First-principles data

| formula | symmetry | system | theory | remark | result |
|---|---|---|---|---|---|
| HfPt₂Se₅Te | #156 | -1.5% (0001) biaxial strain | r2SCAN+rVV10 | - | energy relative to the unstrained structure 5.275 meV atom⁻¹; average in-plane stress (σ_xx + σ_yy)/2 (tensile > 0) -2.337 GPa |
| Li₂TiF₆ | #136 | +2.4% (100) biaxial strain | r²SCAN | doubtful: the cell may not be fully relaxed | maximum distance from F to its first-shell neighbors 2.110 angstrom |
| Ni₄Cu₂InGa | #139 | in the Pt₄Cu₂InGa lattice | PBEsol | - | magnetic moment per atom 0.0 Bohr magnetons per atom |
| Zr₂FeN | #194 | - | r²SCAN | doubtful | C44 75.06 GPa; orbital moment m_orb of the most strongly magnetic element 0.048 μB; ν_H 0.259; speed of sound (longitudinal, polycrystalline) 5.923 km s⁻¹; isotropic aggregate V_S 3.376 km s⁻¹; elastic-constant Debye temperature T_D 451.2 K |
| In₂Ga₂SSe₅ | #8 | - | LDA | - | calculated band gap 0.2 eV |
| Mn3FeSn2F12 | C2 | - | r2SCAN+rVV10 | - | heat of formation -2.6 eV atom⁻¹ |
| CuPdTi₂ | #6 | - | EAM (force field) | without LO-TO splitting | highest Γ-point phonon frequency 272 cm-1 |
| MgZnSSe | R3m | +1% biaxial strain in the (10-10) plane | HSE06@PBE | - | calculated band gap 2.9 eV |
| TiAl₇ | #225 | - | r²SCAN | - | B_0 102 GPa |
| BaMg2La | Fm-3m | - | r²SCAN | - | atomic volume 36 Å3/atom |
| RuCu₄Ag₄ | #139 | - | r2SCAN+rVV10 | - | calculated band gap 0.0 eV |
| PbO2 | Fm-3m | at 1.5 GPa | vdW-DF2 | - | density of electronic states g(E) within roughly 0.2 eV on either side of the Fermi level 0.479 states/eV per atom; Fermi-surface average of v_F 1.796 10⁵ m/s |